Computed values

With PBEsol, we obtain for Ta2NbN3 in Imm2 a formation energy from the elements of -1.4 eV/atom. With MACE-MPA-0 (machine-learned potential), we obtain for BiTe3 in R3m a formation energy from the elements of 0.0 eV/atom. With SevenNet-l3i5 (machine-learned potential), we obtain for ScTaO4 in Pnc2 a formation energy from the elements of -3.2 eV/atom. With PBEsol, we obtain for ZnAuScO4 in R3m a formation energy from the elements of -1.6 eV/atom. With LAK, we obtain for PtPdIr2Si4 in Pm (remark: doubtful: it includes the strain energy of another functional's geometry) a formation energy from the elements of -0.6 eV/atom. Calculations on Au5Sn in R32 with PBE yield a formation energy from the elements of -0.1 eV/atom. Measurements on Au5Sn (R32) find a formation enthalpy of -34.8 kJ/mol (ζ′, hcp). With PBEsol, we obtain for Na3Fe3NiO8 in R-3m (remark: doubtful) a formation energy from the elements of -1.4 eV/atom. With PBEsol, we obtain for In2Ga2SeTe3 in Fmm2 a formation energy from the elements of -0.3 eV/atom. Calculations on Co2Ni2Ag in R-3m with RPBE (remark: doubtful: it includes the strain energy of another functional's geometry) yield a formation energy from the elements of 0.3 eV/atom. Calculations on Fe3Pt2Ni3 in P4mm with PBEsol yield a formation energy from the elements of -0.1 eV/atom. With rVV10, we obtain for skippenite (Bi2Se2Te) a formation energy from the elements of -0.3 eV/atom. When it is measured, the formation enthalpy is -128 kJ/mol. With PBE+D3(BJ), we obtain for WSnS4 in P-6m2 a formation energy from the elements of -0.5 eV/atom. With r2SCAN+rVV10, we obtain for TaSi4CGe4 in Imm2 (remark: doubtful: it includes the strain energy of another functional's geometry) a formation energy from the elements of 0.2 eV/atom. Calculations on MgLu2O4 in I4/mmm with PBE yield a formation energy from the elements of -2.9 eV/atom. Calculations on Sc2CrO5 in Cmc2_1 with PBE+U yield a formation energy from the elements of -3.2 eV/atom. Calculations on Pb2TiSnO6 in Pmm2 with PBE (remark: doubtful: it includes the strain energy of another functional's geometry) yield a formation energy from the elements of -1.8 eV/atom. With rev-vdW-DF2, we obtain for rock-salt InSe a formation energy from the elements of -0.5 eV/atom. When InSe (phase not stated) is measured, the formation enthalpy is -118 kJ/mol (298.15 K). Calculations on SnSi3 in Cm with LDA (remark: doubtful: it includes the strain energy of another functional's geometry) yield a formation energy from the elements of 0.2 eV/atom. Calculations on Ti2HfMoC4 in C2/m with LDA yield a formation energy from the elements of -0.8 eV/atom. With PBE+U, we obtain for Sr4ReCrO8 in P4/mmm a formation energy from the elements of -2.8 eV/atom. Calculations on Sr2PbNbO6 in P4/mmm with MACE-MPA-0 (machine-learned potential) yield a formation energy from the elements of -2.4 eV/atom. Calculations on Zr2Fe2AsI in R3m with PBEsol (remark: doubtful: it includes the strain energy of another functional's geometry) yield a formation energy from the elements of -0.5 eV/atom. Calculations on Ba2BiNbO6 in Pmm2 with PW91 (remark: doubtful: it includes the strain energy of another functional's geometry) yield a formation energy from the elements of -2.4 eV/atom. With r2SCAN+rVV10, we obtain for NbPtSe2Te2 in P2/m (remark: doubtful: it includes the strain energy of another functional's geometry) a formation energy from the elements of -0.4 eV/atom. With PBEsol, we obtain for LaPb2TaO6 in Pmm2 a formation energy from the elements of -2.3 eV/atom. Calculations on Zr2VIr3Si3 in Amm2 with RPBE (remark: doubtful: it includes the strain energy of another functional's geometry) yield a formation energy from the elements of -0.9 eV/atom. With rVV10, we obtain for spinel NiIn2O4 a formation energy from the elements of -1.3 eV/atom. With PBE+U, we obtain for Eu2Ni7In16 in Cmmm a formation energy from the elements of -0.2 eV/atom. With PBEsol, we obtain for BeGeP2 in P3m1 a formation energy from the elements of -0.2 eV/atom. Calculations on Ga2AlP2As in P3m1 with LAK (remark: doubtful: it includes the strain energy of another functional's geometry) yield a formation energy from the elements of -0.6 eV/atom. With PBEsol, we obtain for AlCdInO4 in R3m a formation energy from the elements of -1.9 eV/atom. Calculations on VAsCl in P3m1 with PBE+D3(BJ) yield a formation energy from the elements of -0.6 eV/atom.